DFT results

formula	symmetry	case	method	remark	result
calcium copper oxide (CaCu6O8)	Fm-3m	interstitial silicon	r2SCAN meta-GGA	-	binding energy of an extra silicon atom to the host lattice 5.65 eV; excess volume of the cell with one added Si atom over the pristine cell 43.4 Å3; change in total cell magnetisation on addition of one silicon atom -1.63 μ_B
intermetallic La2NiGa	P2_1/m	interstitial silicon	r2SCAN meta-GGA	with one Ni atom pushed out of its site, with the framework broken	binding energy of an extra silicon atom to the host lattice 0.45 eV
β-trisilicon tetranitride	P6_3/m	silicon self-interstitial	r2SCAN meta-GGA	-	binding energy of an extra silicon atom to the host lattice -7.08 eV; change in total cell magnetisation on addition of one silicon atom 0.00 μ_B
magnesium silicide (MgSi23)	Pm-3n	silicon self-interstitial	r2SCAN meta-GGA	-	binding energy of an extra silicon atom to the host lattice -2.38 eV; excess volume of the cell with one added Si atom over the pristine cell -1.7 Å3; change in total cell magnetisation on addition of one silicon atom 0.00 μ_B